Compound  Symmetry  Functional  Computed band gap [eV]
Au3Sn2Bi  P21/m  r2SCAN+SOC  0.00